Computed values

## a-Zn0.42In0.29Mg0.29O1.15
r2SCAN+rVV10 results
remark: a learned potential made the glass
density: 5.376 g/cm³
Young's modulus: 104 GPa
mean coordination of the cations: 4.66
mean bond length: 2.048 Å
formation energy: -1.95 eV/atom

## a-Zr0.43Ti0.38Nb0.19O2.1
DFT (r2SCAN) results
remark: a learned potential made the glass
static dielectric constant: 25.7

## amorphous tin indium oxide (In/(Sn+In) = 0.37)
DFT (r2SCAN) results
remark: a learned potential made the glass
static dielectric constant: 15.4

## amorphous Hf62Si38 oxynitride with 37% N
r2SCAN with HSE06's shift results
remark: a learned potential made the glass
calculated Tauc gap: 3.90 eV
refractive index at 633 nm: 2.143